| Compound | Functional | Remark | Grain boundary energy per unit area [J m-2] | Area-normalized excess volume [Å] |
|---|---|---|---|---|
| Σ13(431)[1̄11] symmetric tilt GB in fcc Al | r2SCAN meta-GGA | this method missed its lab check | 0.638 | 0.44 |